GAM run on Zr2Ni2AlSb (space group I-42d) (remark: doubtful) finished: conduction-band effective mass = 0.55 mₑ
DFT-PBEsol run on Sc8S5O7 (space group No. 5) finished: conduction-band effective mass = 0.88 mₑ
DFT-r2SCAN run on Na5PS (space group No. 123) finished: conduction-band effective mass = 0.20 mₑ
r2SCAN+SOC run on RaMgAsH (space group No. 156) finished: conduction-band effective mass = 0.33 mₑ
r2SCAN+rVV10 run on scandium gallium aluminum nitride (ScGaAl2N4) (space group No. 111) finished: conduction-band effective mass = 0.32 mₑ
DFT-PBEsol run on NaCd2GaSe4 (space group I-4) finished: conduction-band effective mass = 0.12 mₑ
DFT-PBEsol run on NaCdGaTe3 (space group Cm) finished: conduction-band effective mass = 0.13 mₑ
WC run on ScSbO4 (space group No. 14) finished: conduction-band effective mass = 0.45 mₑ
DFT-r2SCAN run on BaCa2Br6 (space group P-31m) (remark: doubtful) finished: conduction-band effective mass = 0.36 mₑ
DFT-PBEsol run on Cs4Na3LiSe4 (space group I-42m) finished: conduction-band effective mass = 0.24 mₑ
DFT-PBEsol run on rubidium lutetium oxide (RbLuO2) (space group No. 194) (remark: doubtful) finished: conduction-band effective mass = 0.36 mₑ
rVV10 run on SbN2F5 (space group No. 71) finished: conduction-band effective mass = 1.31 mₑ